First-principles data

Crystal; Space group; Functional; Remark; Mean hole mass [mₑ]
HoVO3; Pnma; r2SCAN+rVV10, without spin-orbit coupling, averaged at 300 K, over all directions; -; 6.90
PbZn15Ge16O48; No. 146; r2SCAN, without spin-orbit coupling, averaged at 300 K, over all directions; -; 6.27
MgIn2GeN4; No. 31; r2SCAN, averaged at 300 K, over all directions; -; 1.86
Ga2SiSe; No. 122; r2SCAN, averaged at 300 K, over all directions; -; 0.48
K2Nb3F9; C2/m; r2SCAN+rVV10, averaged at 300 K; or more; 50.00
Ba2Bi2O5; No. 14; r2SCAN, without spin-orbit coupling, averaged at 300 K, over all directions; -; 1.74
ZnAl2Se2S2; No. 5; r2SCAN, averaged at 300 K, over all directions; -; 1.13
PbSn(BO3)2; No. 148; r2SCAN, averaged at 300 K, over all directions; -; 2.07
Cd2ZnS3; No. 36; r2SCAN+rVV10, without spin-orbit coupling, averaged at 300 K, over all directions; -; 1.13
CuNbO3; C2/m; r2SCAN, averaged at 300 K, over all directions; -; 15.76
cubic BaSnO3; -; r2SCAN+rVV10, averaged at 300 K; -; 1.92
Dy3SbO3; C2/m; r2SCAN+rVV10, without spin-orbit coupling, averaged at 300 K, over all directions; -; 0.32
Li2NiO3; No. 12; r2SCAN+U+rVV10, without spin-orbit coupling, averaged at 300 K, over all directions; -; 2.49
Ca2CdP2; No. 36; r2SCAN, without spin-orbit coupling, averaged at 300 K, over all directions; -; 0.51
IrTaO4; No. 109; r2SCAN+rVV10, averaged at 300 K; -; 1.30
La2MgNiO6; R-3; r2SCAN+U+rVV10, without spin-orbit coupling, averaged at 300 K, over all directions; -; 2.75
Sr2Zn2As3; No. 12; r2SCAN+rVV10, without spin-orbit coupling, averaged at 300 K, over all directions; -; 0.41
calcite-type GaBO3; -; r2SCAN, averaged at 300 K, over all directions; -; 2.40
olivine-type LiScSiO4; -; r2SCAN+rVV10, averaged at 300 K; -; 3.50
InSiS3; No. 148; r2SCAN, averaged at 300 K, over all directions; -; 1.15
Al4C2SeS; No. 82; r2SCAN, without spin-orbit coupling, averaged at 300 K, over all directions; -; 0.81
Mg8Ge8As12P3N; No. 5; r2SCAN, without spin-orbit coupling, averaged at 300 K, over all directions; -; 0.67
TlCdI3; No. 62; r2SCAN+rVV10, averaged at 300 K; -; 1.01
NaNiIO6; No. 149; r2SCAN+U+rVV10, without spin-orbit coupling, averaged at 300 K, over all directions; -; 6.08